DFT results

According to HSE06 (partly with r²SCAN force constants) + T-matrix and Boltzmann transport, Be on the In site in zinc indium gallium oxide ZnInGaO4 [R3m] (ordered model, charge -1, Be relaxed off the site, no free-carrier scattering, 1e20 defects/cm³) (remark: the same calculation in r2SCAN missed its lab check on dopants that give free carriers; the defect's scattering is probably a little low; the real, disordered material conducts heat much less well) has a mean phonon relaxation rate due to defect scattering at 1.5 THz of 2.4 ns⁻¹.
According to r2SCAN, Re on Al's site in alpha-Al2O3 [R-3c] (net spin 2 μB at charge 0 and 1 μB at charge -1) (remark: a lower electronic state was found; such values missed their lab check) has a relaxation energy in charge state 0, from the equilibrium geometry of charge state -1 of 1.14 eV, a Huang–Rhys factor S for relaxation in charge state 0 from the geometry of charge state -1 of 17, an energy of the effective phonon mode at charge 0, 1D configuration coordinate for the 0/-1 transition of 56 meV, a relaxation energy in charge state -1, from the equilibrium geometry of charge state 0 of 1.14 eV, a Huang–Rhys factor S for relaxation in charge state -1 from the geometry of charge state 0 of 18 and an energy of the effective phonon mode at charge -1, 1D configuration coordinate for the 0/-1 transition of 54 meV.
At the r2SCAN level, an O atom (bonded to 3 In and 1 Ga; 3.64 Å from the defect) at interstitial H (charge -1; as H on metal; nearest metals Ga at 1.7 Å, In at 2.2 Å, In at 2.8 Å, Ga at 2.9 Å and Ga at 3.1 Å) in In-Ga-O in the amorphous phase (In:Ga at. ratio 2:1) (remark: such values missed their lab check; a learned potential made the glass; the structure isn't a minimum in HSE06; usually not the lowest form at this charge) shows a ¹⁷O QCC (C_Q) of -3.40 MHz and an EFG tensor asymmetry of 0.77.
According to PBEsol on r²SCAN geometries, W on Pt's site in PtAl2 [Fm-3m] (remark: not checked against measurements) has a solution energy of W relative to bulk W and bulk Pt of 4.98 eV.
At the RPBE//r²SCAN+rVV10 level, the reaction O-In(NMe2)2* + H2O → O-In(NMe2)(OH)* + HNMe2 (co-reactant's ligand exchange; following O-H* + In(NMe2)3 → O-In(NMe2)2* + HNMe2; the grafted In is bonded to one O and one OH of the surface) on hydroxylated wurtzite ZnO(0001) surface with a bridging OH density of 5.6 nm⁻² (1.08 nm² cell) (remark: r2SCAN+rVV10 missed its lab check on barriers; a barrierless path may exist; the polar slab has an unscreened field; the reference surface relaxed to a lower form) shows an activation barrier, largest rise from a minimum to a saddle of 0.35 eV, a ΔE_TS with reactants at infinite separation as reference of -0.26 eV, a reverse barrier relative to an intermediate state of 0.28 eV and a ΔE‡_overall, largest rise from any state to a subsequent one, desorption step included of 0.91 eV.
According to HISS, N on Si's site near the interface of pseudomorphic Si0.75Ge0.25 on Si(001) (7.2 Å into the Si from interface 1, at a site bonded to 4 Si, Fermi level at the VBM of Si0.75Ge0.25, against N2 molecules and Si) (remark: one site in one model; not checked against measurements) has a formation energy of the +1 charge state of 1.62 eV, a formation energy of the 0 charge state of 1.84 eV and a formation energy of the -1 charge state of 2.76 eV.
According to optB88-vdW//rev-vdW-DF2, IrCp(CO)2 adsorbed on Ir(211) precovered with 5.5 H per nm² (1.82 nm² cell) (remark: the same calculation in rev-vdW-DF2 missed its lab check on clean surfaces; an adsorbate's ring lies on the surface, and has nearly left its metal; a pose with a barely broken bond is lower; an adsorbed state may be short-lived; it may split as it lands) has a shift in adsorption energy vs. the clean surface (positive if weaker) of 1.31 eV.
According to LC-ωPBE-D3(BJ)/SMD//B3LYP-D4, the aqueous cleavage of the Si-O bond of Si(OSiH3)2(CH3)-OSiH3 (a cluster model of a low-k organosilicate) by water (helped by acetic acid) (3 further explicit waters, etchant at 1 mol/L, associative path) (remark: this method missed its lab check; the change with temperature is unreliable) has a log10 of the Eyring rate constant per bond (s⁻¹) at 80 °C and 1 M etchant of -2.4.
According to harmonic transition-state theory on rev-vdW-DF2, Rh(CH2CHCH2)(CO)2(ad) → Rh(CH2CHCH)(CO)2(ad) + H(ad) on Al/Rh-terminated RhAl(110) precovered with 15.8 × 10¹⁴ Rh atoms/cm² (1.01 nm² cell) (remark: this method missed its lab check on clean surfaces' barriers; may be too fast, as any rise to the separated fragments isn't counted) has a log10 of the fraction of gas-phase collisions with the surface that lead to reaction at 300 °C of 0.0.
At the r²SCAN molecular dynamics level, the recoil ejection of Ga from the surface of clean GaN(10-10) surface (kick along the outward normal to the Ga atom, which has 3 Ga-N bonds to the surface and lies 0.26 Å below the highest atom, 0.99 nm² cell at 0 K) (remark: not checked against measurements) shows a recoil energy threshold of 10.2 eV and an E_th(recoil)/E_removal(frozen atoms) of 1.14.
At the rev-vdW-DF2 level, the reaction SiHCl3* → SiHCl2* + Cl* on Co/Si-terminated CoSi(100) precovered with 0.6 iPr-dad per nm² (1.56 nm² cell, iPr-dad: 1,4-diisopropyl-1,4-diazabutadiene) shows a Cl–Si distance in the transition state, breaking bond of 2.82 angstrom, an imaginary frequency of the transition state (magnitude, rigid slab) of 151 1/cm, a Q_ads^TS (Bader, net) of -0.67 e and an E_ZPE(TS) − E_ZPE(IS) of -0.03 eV.
According to LAK on r²SCAN geometries, an O atom (bonded to 2 In, 1 Ga and 1 Zn; 2.84 Å from the defect) at interstitial H (charge -1; as H on metal; nearest metals Zn at 1.6 Å, In at 2.0 Å, In at 2.7 Å, Ga at 3.1 Å and In at 3.4 Å) in amorphous indium gallium zinc oxide with an atomic ratio of In:Ga:Zn = 3:1:1 (remark: such values missed their lab check; a learned potential made the glass; usually not the lowest form at this charge) has a ¹⁷O QCC (C_Q) of -3.32 MHz.